Au3 Sb1 Sn2 (space group No. 15) / DFT-r2SCAN / colour parameter L* 83 / CIELAB a* 1 / b* value 8 / chroma (C*$_{ab}$) 8
W$_{2}$C (ditungsten carbide) (space group No. 58) / DFT-r2SCAN / colour parameter L* 79 / CIELAB a* 4 / b* value 5 / chroma (C*$_{ab}$) 6
Ir1 Nb12 Sn3 (space group No. 47) / DFT-r2SCAN / colour parameter L* 83 / CIELAB a* 0.00 / b* value 4 / chroma (C*$_{ab}$) 4
ErAs (space group Fm-3m) / DFT-r2SCAN / colour parameter L* 66 / CIELAB a* 2 / b* value 1 / chroma (C*$_{ab}$) 2
La2RuRh3Ge4 (space group P-4m2) / DFT-r2SCAN / colour parameter L* 73 / CIELAB a* 0.00 / b* value 1 / chroma (C*$_{ab}$) 1
Pa2NiC2 (space group I4/mmm) / DFT-r2SCAN / colour parameter L* 75 / CIELAB a* -1 / b* value 1 / chroma (C*$_{ab}$) 1
Ag1 Ca2 Ge3 Pt4 (space group No. 115) / DFT-r2SCAN / colour parameter L* 80 / CIELAB a* -1 / b* value 15 / chroma (C*$_{ab}$) 15
Ge1 Ni5 Ti1 (space group No. 123) / DFT-r2SCAN / colour parameter L* 85 / CIELAB a* -3 / b* value 4 / chroma (C*$_{ab}$) 5
Cu2 La3 Zn3 (space group No. 63) / DFT-r2SCAN / colour parameter L* 83 / CIELAB a* -1 / b* value 3 / chroma (C*$_{ab}$) 3
Co1 Fe2 Ni3 (space group No. 65) / DFT-r2SCAN / colour parameter L* 84 / CIELAB a* -1 / b* value 2 / chroma (C*$_{ab}$) 2
Pt2 Rh1 Ru1 (space group No. 99) / DFT-r2SCAN / colour parameter L* 91 / CIELAB a* 0.00 / b* value 2 / chroma (C*$_{ab}$) 2
Ca1 Cu6 Mg6 (space group No. 71) / DFT-r2SCAN / colour parameter L* 91 / CIELAB a* -1 / b* value 14 / chroma (C*$_{ab}$) 14
As1 Au2 Ba2 Sn1 (space group No. 187) / DFT-r2SCAN / colour parameter L* 71 / CIELAB a* 2 / b* value 5 / chroma (C*$_{ab}$) 6
Pd12 Sn3 Ta1 (space group No. 123) / DFT-r2SCAN / colour parameter L* 84 / CIELAB a* 0.00 / b* value 4 / chroma (C*$_{ab}$) 4
SrRh2InGe (space group P4/nmm) / DFT-r2SCAN / colour parameter L* 79 / CIELAB a* 5 / b* value 3 / chroma (C*$_{ab}$) 6
Al1 Rh1 Sc1 (space group No. 189) / DFT-r2SCAN / colour parameter L* 76 / CIELAB a* 3 / b* value -4 / chroma (C*$_{ab}$) 6
CaPtBi2 (space group P4/nmm) / r2SCAN+rVV10 / colour parameter L* 85 / CIELAB a* -1 / b* value 17 / chroma (C*$_{ab}$) 17
Ag1 Al2 Sc3 (space group No. 123) / DFT-r2SCAN / colour parameter L* 81 / CIELAB a* -2 / b* value 7 / chroma (C*$_{ab}$) 7
Ag3Mg2SnS6 (space group C2/m) / DFT-r2SCAN / colour parameter L* 55 / CIELAB a* -1 / b* value -1 / chroma (C*$_{ab}$) 1
Al1 Ba1 F1 Ge1 (space group No. 129) / DFT-r2SCAN / colour parameter L* 65 / CIELAB a* 2 / b* value -13 / chroma (C*$_{ab}$) 14
Y6Ni2In (space group Immm) / DFT-r2SCAN / colour parameter L* 78 / CIELAB a* 2 / b* value 5 / chroma (C*$_{ab}$) 5
Al2 Pt3 Zn1 (space group No. 123) / DFT-r2SCAN / colour parameter L* 73 / CIELAB a* 5 / b* value 0.00 / chroma (C*$_{ab}$) 5
Ag1 B2 Ir2 (space group No. 139) / DFT-r2SCAN / colour parameter L* 81 / CIELAB a* 2 / b* value -2 / chroma (C*$_{ab}$) 2
Hf1 In3 Ir2 Zr2 (space group No. 38) / DFT-r2SCAN / colour parameter L* 80 / CIELAB a* -2 / b* value 5 / chroma (C*$_{ab}$) 5